[r2SCAN+rVV10] monoclinic TiCuTeO5 (space group C2/m): net magnetization = 0.00 μB per atom
[r2SCAN+DMFT at 600 K with a fixed double counting, paramagnetic] Mg2Ti (space group P-3m1), double counting: fixed, bands: r2scan, kelvin: 600: DMFT-calculated electronic gap of the paramagnet = 0.0 eV, mass enhancement m*/m from DFT+DMFT = 1.27, largest long-time local moment (z component, paramagnetic DMFT) = 0.36 μB, maximum DMFT instantaneous local moment √⟨m_z²⟩ = 1.74 μB